First-principles data

crystal  symmetry  method  formation energy [eV/atom]
Sr2Cu2O5  Cmcm, #63  r2SCAN  -1.7
Ba2Sn6Te9  P-31m, #162  r2SCAN  -0.6